Computed values

## tetragonal Ba₄Sb₂O(001) on a cubic GaP(110) substrate
r²SCAN+rVV10 results
interface separation energy: 0.60 J m⁻²
minimum distance across the interface d_min: 2.82 Å
interfacial dipole: -1.37 eV

## sulfur replacing silicon at the interface between TiSi(111) and Si(001), 1.12×10¹⁴/cm²
r²SCAN results
remark: a lone dopant may differ; an idealized interface; this method failed its lab check
energy on the substitutional site in the interior of Si relative to the main interface site: 1.96 eV
E(Si site, 7th Si atomic layer) − E(main interface site): 2.28 eV
dopant energy on the Si lattice site in the third Si atomic layer from the interface, relative to the primary interface site: 1.21 eV
energy change on moving from the main interface site to an interstitial site in the interface: 0.02 eV
relative energy E_rel on a lattice site in the 1st atomic plane of Si (main interface site taken as zero): 0.61 eV
energy of the Si-site substitutional defect in the first atomic layer on the TiSi side, relative to the primary interface site: 0.18 eV

## F-43m BP(110) on F-43m GaN(110)
r²SCAN+rVV10 with dielectric-dependent hybrid r²SCAN band edges results
VBO (BP relative to GaN): 2.33 eV

## monoclinic Cu₂GeSe₃(010)/cubic Na₂Se(110) heterojunction
r²SCAN+rVV10 with HSE06 band edges results
VBO (Cu₂GeSe₃ relative to Na₂Se): 1.43 eV
CBO (Cu₂GeSe₃ relative to Na₂Se): -1.04 eV

## tetragonal Bi₂O₂Se(101) on a cubic Si(111) substrate
r²SCAN+rVV10 results
minimum distance across the interface d_min: 1.66 Å

## tetragonal Mn₃Ga(112) on rhombohedral Al₂O₃(011̄2)
r²SCAN+rVV10 with HSE06 band edges results
remark: this method failed a lab check: a barrier's change between two metals on one substrate
electron barrier height: 3.74 eV
hole barrier height: 4.46 eV

## GaAs/GaAs0.8125P0.1875 on GaAs(001)
HSE06+SOC results
CBO (GaAs₀.₈₁₂₅P₀.₁₈₇₅ relative to GaAs): 0.098 eV
VBO (GaAs relative to GaAs₀.₈₁₂₅P₀.₁₈₇₅): 0.057 eV
computed bandgap of GaAs: 1.304 eV
computed bandgap of GaAs₀.₈₁₂₅P₀.₁₈₇₅: 1.459 eV

## Ru on Ge(111)
r²SCAN results
interfacial energy: 0.88 J m⁻²

## orthorhombic NiSi(011) on a cubic Na₂S(111) substrate
r²SCAN+rVV10 results
minimum distance across the interface d_min: 2.20 Å
interfacial dipole: 2.67 eV

## rock-salt PaAs(100) on an InSe(0001) (P6₃/mmc) substrate
r²SCAN+rVV10 results
remark: this method failed a lab check: work of separation
interface separation energy: 0.59 J m⁻²

## amorphous Si₀.₈Ge₀.₂O₁.₇₁N₀.₁₉/4H-SiC insulator-semiconductor interface
r²SCAN results
remark: a learned potential made the glass
gate dielectric density: 2.567 g/cc
high-frequency dielectric constant of the insulator: 2.360

## Pm-3m NbO(100) on Fm-3m Rb2O(100)
r²SCAN+rVV10 results
remark: this method failed a lab check: work of separation
interface separation energy: 0.31 J m⁻²

## amorphous ZrO₂/crystalline Nb₃YN₄ interface, with 4.5 O/nm² at the interface
r²SCAN with HSE06 band edges results
remark: a learned potential made the glass; doubtful
hole barrier height: 3.48 eV

## Pnma LaAsTe(001) on Fd-3m Si(100)
r²SCAN+rVV10 with HSE06 band edges results
VBO (LaAsTe relative to Si): 0.06 eV
CBO (LaAsTe relative to Si): -0.60 eV

## interface of In₀.₀₆₂₅Al₀.₅₆₂₅Ga₀.₃₇₅As with Al₀.₆₈₇₅Ga₀.₃₁₂₅As₀.₅₆₂₅P₀.₄₃₇₅, (001) orientation, at the in-plane lattice constant of GaAs
HSE06+SOC results
CBO (Al₀.₆₈₇₅Ga₀.₃₁₂₅As₀.₅₆₂₅P₀.₄₃₇₅ relative to In₀.₀₆₂₅Al₀.₅₆₂₅Ga₀.₃₇₅As): -0.269 eV
VBO (In₀.₀₆₂₅Al₀.₅₆₂₅Ga₀.₃₇₅As relative to Al₀.₆₈₇₅Ga₀.₃₁₂₅As₀.₅₆₂₅P₀.₄₃₇₅): 0.242 eV
computed bandgap of In₀.₀₆₂₅Al₀.₅₆₂₅Ga₀.₃₇₅As: 1.915 eV
computed bandgap of Al₀.₆₈₇₅Ga₀.₃₁₂₅As₀.₅₆₂₅P₀.₄₃₇₅: 1.888 eV

## tetragonal SmSF(001)/monoclinic PbTi₃O₇(001) heterojunction
r²SCAN+rVV10 with HSE06 band edges results
remark: 4f levels left out
VBO (SmSF relative to PbTi₃O₇): 0.81 eV
CBO (SmSF relative to PbTi₃O₇): -0.44 eV